PdCoSn (space group P4/nmm) | PBEsol+SOC | density of electronic states g(E) within roughly 0.2 eV on either side of the Fermi level 1.187 states/eV per atom | maximum local spin moment 0.902 μB | highest atom-resolved orbital moment m_L in absolute value 0.072 μB
uranium trisilicide (USi₃) (space group Pm3̄m) | HSE06 | density of electronic states g(E) within roughly 0.2 eV on either side of the Fermi level 0.535 states/eV per atom | Fermi velocity averaged over the Fermi surface 5.098 10⁵ m/s | Voigt–Reuss–Hill shear modulus 64.44 GPa | Hill Young's modulus E_H 168.4 GPa | elastic constant C11 206.2 GPa | elastic constant C12 114.3 GPa
TiBi (space group P6₃/mmc), optimized from the NiAs prototype | LAK | density of electronic states g(E) within roughly 0.2 eV on either side of the Fermi level 0.875 states/eV per atom | Fermi velocity averaged over the Fermi surface 2.397 10⁵ m/s
IrPd₃ (space group Pm3̄m), cell parameters taken from IrRh₃ | r2SCAN (remark: doubtful) | density of electronic states g(E) within roughly 0.2 eV on either side of the Fermi level 1.165 states/eV per atom | Fermi velocity averaged over the Fermi surface 3.693 10⁵ m/s
Ti₄InPbN₂ (space group P6̄m2) | v2-sregTM | density of electronic states g(E) within roughly 0.2 eV on either side of the Fermi level 0.646 states/eV per atom
NbCoCu₄ (space group F4̄3m) | r2SCAN (remark: doubtful: a missing or small moment may come from starting with too little spin, or none) | density of electronic states g(E) within roughly 0.2 eV on either side of the Fermi level 0.379 states/eV per atom | Voigt–Reuss–Hill shear modulus 73.77 GPa | Hill Young's modulus E_H 196.6 GPa | elastic constant C11 316.9 GPa | elastic constant C12 134.9 GPa | elastic constant C44 64.10 GPa
Ru₇Pt (space group Fmm2) | LAK | density of electronic states g(E) within roughly 0.2 eV on either side of the Fermi level 0.812 states/eV per atom
Pt3HgIn2 (space group P4/mmm) | PBEsol | density of electronic states g(E) within roughly 0.2 eV on either side of the Fermi level 0.461 states/eV per atom
Mo₃Co₂Cu₃ (space group P6̄2m) | r2SCAN | density of electronic states g(E) within roughly 0.2 eV on either side of the Fermi level 0.981 states/eV per atom
ScPd₃B (space group Pm3̄m) | EV93 | density of electronic states g(E) within roughly 0.2 eV on either side of the Fermi level 0.753 states/eV per atom
Sc2IrCoGa4 (space group Amm2), +2% biaxial strain in the (001) plane | SCAN+rVV10 (remark: doubtful: the average over energy may be far from the value at the Fermi level itself, and can even change the other way) | density of electronic states g(E) within roughly 0.2 eV on either side of the Fermi level 0.601 states/eV per atom
Fe3Co2Ni5 (space group P3m1) | MVS | density of electronic states g(E) within roughly 0.2 eV on either side of the Fermi level 0.981 states/eV per atom | spin polarisation of the electronic states near the Fermi level -74.74 % | maximum local spin moment 2.727 μB